Calculated properties

| Compound | System | Theory | Remark | Adsorption energy prior to reaction (negative values indicate binding) [eV] | Reaction energy after byproduct desorption, relative to the separated reactants [eV] | Energy of the separated products relative to the separated reactants for the best site identified [eV] | ΔE_rxn from separated reactants to products still adsorbed on the surface [eV] | ΔE for desorption of the volatile product [eV] |
|---|---|---|---|---|---|---|---|---|
| α-cristobalite SiO2(101) slab with 4.9 single Si–OH groups per square nanometer of surface | reaction O-Si(SiCl3)Cl(OH)* + H2O → O-Si(SiCl3)(OH)2* + HCl (co-reactant's ligand exchange; following O-H* + Si2Cl6 → O-Si(SiCl3)Cl2* + HCl and then O-Si(SiCl3)Cl2* + H2O → O-Si(SiCl3)Cl(OH)* + HCl; the grafted Si is bonded to one O of the surface; SiCl3 = trichlorosilyl), in-plane supercell area of 1.63 nm² | r²SCAN+rVV10 | not checked against measurements | -0.78 | -0.10 | -0.16 | -0.49 | 0.39 |